Calculated properties

Within r2SCAN, W₄P (space group P4̄m2) is found to have a formation enthalpy of -0.10 eV/atom.

Within r2SCAN+rVV10, BaCu₆Si₂ (space group P4/mmm) is found to have a formation enthalpy of -0.12 eV/atom.

Cs₄FeO₂I₂ (space group Immm) was studied in r2SCAN+rVV10, where its formation enthalpy equals -1.52 eV/atom.

Cs₂PdI₂Br₄ (space group I4/mmm) was studied in HSEsol, where its formation enthalpy equals -1.06 eV/atom.

Sr₂CoSbO₆ (space group Cmc2₁) was studied in r2SCAN, where its formation enthalpy equals -2.21 eV/atom.

HfTa2Co2Si3 (space group Cmcm) was studied in PBE, where its formation enthalpy equals -0.71 eV/atom.

TcRhSi₂ (space group P2₁) was studied in r2SCAN, where its formation enthalpy equals -0.66 eV/atom.

Ni₁₁Ge₂Te₄ (space group P4mm) was studied in r2SCAN+rVV10, where its formation enthalpy equals -0.22 eV/atom.

Within r2SCAN+rVV10, Rb5KS3 (space group Pnma) is found to have a formation enthalpy of -1.24 eV/atom.

Within r2SCAN, Hf2Si2AsTe (space group P4/nmm) (no spin) is found to have a formation enthalpy of -0.73 eV/atom.

LaPCl (space group C2/m) was studied in r2SCAN+rVV10, where its formation enthalpy equals -2.00 eV/atom.

MnO (space group P63mc) was studied in r2SCAN+U, where its formation enthalpy equals -1.95 eV/atom. Experiment gives MnO (cubic, Fm-3m) a formation enthalpy of -385.1 kJ/mol (298 K).